Calculated properties

## W3Rh (Pm-3m)
SevenNet-l3i5 (machine-learned potential) results
remark: without LO-TO splitting
maximum zone-center phonon frequency (no LO-TO splitting): 173 cm-1

## La2PtGe3 (Imm2)
PBEsol results
remark: without LO-TO splitting
maximum zone-center phonon frequency (no LO-TO splitting): 246 cm-1